First-principles data

Q: What does MACE-MPA-0 (machine-learned potential) give for In_Pd^0 (site 4 of 5) in Pd12InSb3 (P4/mmm, No. 123) (relative to the pure elements, supercell of 32 atoms)?
A: The formation energy is 0.18 eV.

Q: What does HSE06 hybrid DFT give for CsMgTlCl6(11-20) surface (P312, No. 149) (film 13.3 angstroms in thickness)?
A: The surface energy is 0.12 J/m².

Task: estimate the DFT (PBEsol) result for Sr2Cd11C13N26 (P-1, No. 2) (widely separated impurity pair).
Answer: interaction energy of the pair (negative for attraction) -0.044 eV

Task: estimate the r2SCAN meta-GGA result for the (010) surface of Ba2In (Pnma) (5.8 Å film).
Answer: mean distance to the nearest neighbour 3.394 Å, distance between the film's outermost nuclei 4.198 Å and shortest distance between two atoms 3.186 Å

Q: What does HSE06 hybrid DFT give for Lu_Sc in Mg2Sc3Pd3 (P63/mcm, No. 193) (1/12 substitution)?
A: The substitution energy is -0.06 eV.

Q: What does DFT (PBEsol) give for S_Br (site 2 of 3) in CuFeBr3I (P1, No. 1) (1/12 substitution)?
A: The substitution energy is 1.23 eV.

Task: estimate the r2SCAN meta-GGA result for Cs_K in KCa2O6I (R3, No. 146) (1/4 substitution).
Answer: lattice constant a 5.826 Å, lattice constant c 15.66 Å, mean distance from the doped site to its 3 nearest neighbours 2.685 Å and change in volume per atom 2.885 %

Q: What does DFT-LDA give for Ir3PtAl4(110) surface (P4/mmm, No. 123) (film 10.3 angstroms in thickness) (remark: doubtful: it includes the strain energy of another functional's geometry)?
A: The surface energy is 2.50 J/m².

Task: estimate the HSE06 hybrid DFT result for Al_Si in barium thiosilicate (Ama2, No. 40) (1/4 substitution) (remark: doubtful: it includes the strain energy of another functional's geometry).
Answer: substitution energy 1.31 eV

Task: estimate the optB88-vdW result for N_i^0 in ZnGa2SnN4 (Pmm2, No. 25) (32 atoms per supercell).
Answer: net spin moment of the cell 0.975 μB and largest spin moment on one atom 0.372 μB

Q: What does SCAN+rVV10 give for Ba5SnS6 (C2/m, No. 12) (remark: doubtful: it includes the strain energy of another functional's geometry)?
A: The formation energy is -2.11 eV per atom.

Q: What does DFT (PBEsol) give for Sc3As2S(10-10) surface (P-3m1, No. 164) (film 9.8 angstroms in thickness)?
A: The density of states within about 0.2 eV of the Fermi level is 0.789 states/eV per atom.

Q: What does HSE06 hybrid DFT give for Au2GaSb(110) surface (I-42d, No. 122) (film 8.0 angstroms in thickness) (remark: doubtful: the cells may differ in a second way, such as a distortion that only some of them made, so their differences needn't come from the stated change)?
A: The work function is 4.80 eV.

Task: estimate the DSH result for Rb_Ba (12-fold site) in Ba3SrNb2O9 (P-3m1, No. 164) (1/9 substitution).
Answer: calculated widest gap near the Fermi level 4.159 eV, net spin moment of the cell 1 μB and largest spin moment on one atom 0.216 μB

Task: estimate the rMS-RPBEl result for NbPdZn2(110) surface (P4/mmm, No. 123) (film 6.1 angstroms in thickness) (remark: doubtful: it includes the strain energy of another functional's geometry).
Answer: surface energy 1.71 J/m²

Q: What does DFT-LDA give for the (100) surface of SrCrMn2F8 (Cmmm) (10.5 Å film) (remark: not the ground state; doubtful: it includes the strain energy of another functional's geometry)?
A: The surface energy is 0.52 J/m².

Q: What does HSE06 hybrid DFT give for the (110) surface of YRhPdZn (F-43m) (6.8 Å film)?
A: The work function is 3.50 eV.

Task: estimate the TM result for K3MoSe4 (I-43m, No. 217).
Answer: density of states within about 0.4 eV of the Fermi level 0.337 states/eV per atom, spin polarisation near the Fermi level 77.15 % and largest spin moment on one atom 0.777 μB

Q: What does DFT-LDA give for SrPd4Si2(001) surface (P42/mnm, No. 136) (film 3.8 angstroms in thickness) (remark: doubtful)?
A: The density of states within about 0.2 eV of the Fermi level is 0.652 states/eV per atom.

Q: What does r2SCAN meta-GGA give for MnFe2Co8Ni(010) surface (Cmm2, No. 35) (film 5.2 angstroms in thickness)?
A: The calculated band gap is 0.00 eV.

Task: estimate the r2SCAN meta-GGA result for KLiCu2Cl4 (I222).
Answer: formation energy -1.37 eV per atom

Task: estimate the r2SCAN meta-GGA result for a neutral Cu-on-Sb antisite in EuCuSb (P63/mmc) (24-atom cell).
Answer: net spin moment of the cell 56.51 μB and largest spin moment on one atom 6.918 μB

Q: What does r2SCAN meta-GGA give for As substituting for S (site 2 of 3) in Hf3Ta2S3Se7 (P3m1) (1 in 9) (remark: doubtful: it includes the strain energy of another functional's geometry)?
A: The substitution energy is 2.63 eV.

Q: What does vdW-DF3-opt2 give for RbCuTe3(001) surface (C2/c, No. 15) (film 11.5 angstroms in thickness) (remark: doubtful: it includes the strain energy of another functional's geometry)?
A: The surface energy is 0.36 J/m².